Sr$_4$MoVO$_8$ (Cmmm) by WC -> density of states within about 0.4 eV of the Fermi energy 0.300 states/eV per atom, spin polarisation of the electronic states near the Fermi level 40.93 %, largest local spin magnetic moment μ$_{spin}$ 1.168 μ_B
PtPd$_9$Au$_2$ (P4/mmm), $\mathrm{Vac_{Au}}$ (q = 0) defect, supercell size: 24 atoms by TM -> density of states within about 0.4 eV of the Fermi energy 1.510 states/eV per atom
RuCo$_5$Al$_6$ (Cmmm), $\mathrm{Ni_{Co}}$ defect (site 3 of 3), x_Ni = 20% by r2SCAN+rVV10 -> density of states within about 0.4 eV of the Fermi energy 0.382 states/eV per atom
Mg$_4$Pd$_3$Au (R$\bar{3}$m), $\mathrm{Pd_{Au}}$ (q = 0) defect, supercell size: 32 atoms by HSE06 hybrid DFT -> density of states within about 0.4 eV of the Fermi energy 0.297 states/eV per atom
Ti$_2$Cu$_3$Al (P6$_3$/mmc) by r2SCAN meta-GGA -> density of states within about 0.4 eV of the Fermi energy 0.638 states/eV per atom, spin polarisation of the electronic states near the Fermi level 13.88 %, largest local spin magnetic moment μ$_{spin}$ 1.190 μ_B
In$_2$AlN$_2$As (P3m1), $\mathrm{S_{As}}$ defect, 1 out of 4 by HSE06 hybrid DFT -> density of states within about 0.4 eV of the Fermi energy 0.057 states/eV per atom
PtAgBi$_2$ (P$\bar{3}$m1) by SOGGA -> density of states within about 0.4 eV of the Fermi energy 0.383 states/eV per atom
VPt$_2$Pd$_6$ (Fmmm), $\mathrm{Cu_{Pt}}$ defect, 1 out of 6 by DFT (PBEsol) -> density of states within about 0.4 eV of the Fermi energy 0.969 states/eV per atom